DFT results

crystal & space group & system & theory & remark & result \\
\hline
tetragonal RuTiBa2O6 & P4/mmm & - & SevenNet-0 (machine-learned potential) & - & elastic constant C44 84.70 GPa; Poisson's ratio (Hill average) 0.286 \\
zinc-blende SnC & - & Ga on the Sn site (Ga(Sn)), sublattice concentration 1/16 & MACE-MPA-0+D3(BJ) (machine-learned potential) & - & substitution energy -0.1 eV \\
monoclinic CsGeBr2Cl(010) slab & Cm & thickness t = 12.0 Å & PET-MAD-S 1.6+D3(BJ) (machine-learned potential) & - & surface energy 0.2 J/m2 \\
monoclinic SnGe2Si5C4 & Pm & - & PET-MAD-S 1.6 (machine-learned potential) & - & bulk modulus 120 GPa \\
Heusler SnCo2Ti(110) slab & Fm-3m & thickness t = 4.2 Å & CHGNet 0.3.0 (machine-learned potential) & - & surface energy 0.7 J/m2 \\
monoclinic Pt2ZrSe3Te3 & Cm & free-standing 2D crystal, 2-layer slab & r²SCAN+D3(BJ) & doubtful & ionization energy 4.5 eV \\
tetragonal RhLaAs & I41md & - & r²SCAN & - & density of states within about 0.4 eV of the Fermi level 0.545 states/eV per atom \\
Cd2Zn2Se3S & Fmm2 & - & PET-OMat-S (machine-learned potential) & - & transverse speed of sound in a polycrystal 2.057 km/s; elastic Debye temperature 232.4 K \\
monoclinic NiHfSi4 & C2/m & - & PBE & - & volume 16 Å³/atom \\
rhombohedral VFeLuO4 & R3m & neutral vacancy on the O sublattice (v(O)) (next to 3 Lu and 1 V), 28-atom supercell, elemental reference states & PBE & - & defect formation energy 6.2 eV \\
tetragonal Sn3CuO4 & P4mm & - & rev-vdW-DF2 & - & density of states within about 0.4 eV of the Fermi level 0.216 states/eV per atom \\
trigonal Tl2CO & P3m1 & N on the O site (N(O)), sublattice concentration 1/9 & PBEsol & - & lattice constant a 3.752 Å; lattice constant c 5.950 Å; mean distance from the doped site to its 4 nearest neighbours 2.264 Å; change in volume per atom -0.345 % \\
Sc3Zn2InO8 & Cm & neutral Zn vacancy (site 1 of 2), 28-atom cell & PBE0 & - & theoretical widest gap near the Fermi level 2.528 eV; theoretical gap between filled and empty levels 2.067 eV; net spin moment of the cell 2 μB; largest spin moment on one atom 0.606 μB \\
trigonal Al6Cu2Ru & P-3m1 & neutral vacancy on the Ru sublattice (V(Ru)), 36-atom supercell, elemental reference states & r²SCAN & - & defect formation energy 1.5 eV \\
rhombohedral In2Zn2CdO6 & R3m & Au on the Zn site (Au(Zn)) (site 1 of 2), sublattice concentration 1/8 & PBEsol+D3(BJ) & doubtful: it includes the strain energy of another functional's geometry & substitution energy 4.2 eV \\
InGaY2N4 & P-42m & neutral In vacancy, 32-atom cell & PBE & - & net spin moment of the cell 3 μB; largest spin moment on one atom 0.374 μB \\
In2GaAs3 & I-4m2 & - & PBEsol & - & lattice constant a 4.205 Å; lattice constant c 17.88 Å \\
monoclinic SnRbCsBr3I3 & C2 & - & PBE & - & mean electron mass 0.23 m_e \\
trigonal Ge2SiC(11-20) slab & P3m1 & thickness t = 3.5 Å & r²SCAN & - & ionization energy 4.6 eV \\
trigonal AlGa2As3(11-20) slab & P3m1 & thickness t = 4.1 Å & LDA & - & theoretical band gap 1.7 eV \\
hexagonal SnFe3 & P63/mmc & Pb on the Sn site (Pb(Sn)), 25% Pb-doped & PBEsol & - & density of states within about 0.4 eV of the Fermi level 0.735 states/eV per atom; spin polarisation near the Fermi level -17.38 %; net spin moment of the cell 26.76 μB; largest spin moment on one atom 2.250 μB \\
rhombohedral InBiO3 & R32 & neutral In antisite on the Bi site (In(Bi)), 30 atoms per supercell & r²SCAN & - & theoretical widest gap near the Fermi level 1.943 eV; theoretical gap between filled and empty levels 1.943 eV \\
orthorhombic InSc2N3 & Immm & - & PET-MAD-S 1.6 (machine-learned potential) & - & energy of formation -1.5 eV/atom \\
tetragonal Pt3W & I4/mmm & - & PBE & - & volume 16 Å³/atom \\
orthorhombic AlGaAsSb & Pmm2 & - & PBEsol & - & shear modulus (Hill average) 34.27 GPa; Young's modulus (Hill average) 86.46 GPa \\
rhombohedral AgAu & R-3m & - & WC & - & density of states within about 0.2 eV of the Fermi level 0.282 states/eV per atom; mean Fermi velocity 13.23 10⁵ m/s \\
L12 FeNi3 & Pm-3m & - & SCAN & - & theoretical band gap 0.0 eV \\
orthorhombic Al3CoTaTi & Amm2 & - & LDA & - & net moment 0.0 μB/atom \\
rock-salt SrTe(001) slab & Fm-3m & thickness t = 13.4 Å & SCAN & doubtful: it includes the strain energy of another functional's geometry & surface energy 0.3 J/m2 \\
Li2Si & R-3m & Cd substituting for Li (11-fold site), 1 in 16 & PBEsol & - & density of states within about 0.4 eV of the Fermi level 0.197 states/eV per atom \\
W3MoSe4Te3S & Pm & - & PBE+D3(BJ) & - & energy of formation -0.4 eV/atom \\
rhombohedral InTlP2(11-20) slab & R3m & thickness t = 6.4 Å & PBE & - & electron affinity 4.4 eV \\